compound	space group	method	vibrational free energy at 50 K [meV atom⁻¹]	vibrational free energy at 100 K [meV atom⁻¹]	vibrational free energy at 200 K [meV atom⁻¹]	vibrational free energy at 298 K [meV atom⁻¹]	vibrational free energy at 600 K [meV atom⁻¹]	vibrational free energy at 1000 K [meV atom⁻¹]
PdBaO₂	Cmcm, No. 63	r²SCAN	50	46	32	8	-104	-309